RPBE//rev-vdW-DF2 run on the reaction CH3OH* → CH3O* + H* on Mo(321) precovered with 1.8 acac per nm², 1.67 nm² cell, acac: acetylacetonate (remark: the layer has a lower arrangement that the search missed; any barrier to entering the layer is left out) finished: energy of the transition state relative to the gas-phase reactant = 0.61 eV